Within DFT-HSE06, the (010) surface plane of RuAs4 (P2_1/c) (thickness t = 7.6 Å) is found to have a calculated band-gap energy of 0.4 eV.